Simulation summary

| Compound | Symmetry | System | experiment | Theory | Calculated E_gap [eV] |
|---|---|---|---|---|---|
| orthorhombic Hf2NbSc | Pmm2 | (001) plane strained biaxially by +1.5%, remaining dimensions unchanged | - | DFT-PBE | 0.00 |
| cubic BaS | Fm-3m | constrained to the PbS lattice | unstrained BaS (rock salt, Fm-3m): band gap = 3.8 eV (indirect) | LDA (VWN) | 1.35 |
| orthorhombic HfO8Sn3 | Pmm2 | - | - | DFT-PBE | 1.42 |
| GaB3As2Sb2 | P3m1 | at 4 GPa | - | DFT-PBEsol | 0.00 |